Calculated properties

the reaction HI* → H* + I* on Mo(110) precovered with 12.5 CO per nm², 1.12 nm² cell; r2SCAN+rVV10//rev-vdW-DF2 (remark: the same calculation in rev-vdW-DF2 missed its lab check on clean surfaces' barriers; the clean surface was searched harder than the layer; the saddle is mainly another motion than the bond's breaking; it binds differently on the clean surface; the clean surface's value is doubtful); energy of the transition state less that on the clean surface, both relative to the gas 1.22 eV
reaction Ru(cymene)(chd)* + O* → Ru(chd)* + cyclo[C(CH(CH3)2)CH(O)CHC(CH3)CHCH]* on Ru(0001) precovered with 5.0 O per nm², 1.59 nm² cell, chd: 1,3-cyclohexadiene, cymene: p-cymene; rev-vdW-DF2 (remark: this method missed its lab check on clean surfaces' barriers; only an estimate, as no saddle converged; the clean surface's cell may differ in width; the clean surface's value is doubtful); energy of the transition state less that on the clean surface, both relative to the gas 0.99 eV
the reaction Ir(EtCp)(cod)* + O* → Ir(cyclo[CCH2CH2CHCHCH2CH2CH])(EtCp)* + OH* on Ir(111) precovered with 5.0 O per nm², 1.61 nm² cell, cod: 1,5-cyclooctadiene; r2SCAN+rVV10//rev-vdW-DF2 (remark: the same calculation in rev-vdW-DF2 missed its lab check on clean surfaces' barriers; a lower path, on which other bonds change too, may exist; only an estimate, as no saddle converged; the clean surface's cell may differ in width); energy of the transition state less that on the clean surface, both relative to the gas 0.04 eV